PET-OMat-S (machine-learned potential) run on DyOF (dysprosium oxide fluoride) (R3̄m), (0001) surface, slab thickness = 6.3 Å finished: surface energy γ = 1.03 J m-2
r²SCAN run on TlHgInCl₆ (thallium mercury indium chloride) (P312), neutral Cl vacancy defect, 27-atom supercell finished: average outward displacement of the defect's nearest neighbors = -0.117 Å, largest atomic shift in the host crystal = 0.757 Å
MACE-MPA-0 (machine-learned potential) run on Ta2Mo2Se5Te3 (P3m1), neutral Ta-on-Mo antisite (next to 6 Se), 36-atom cell, from the pure elements (remark: doubtful: it includes the strain energy of another functional's geometry) finished: energy of formation = -0.49 eV
MACE-MPA-0 (machine-learned potential) run on B₆P₅As (Cm), neutral P vacancy defect (site 1 of 5), 24-atom supercell, referenced to the pure elements (remark: doubtful: the cell, or its vacuum, may be too small for this result) finished: energy of formation = 3.84 eV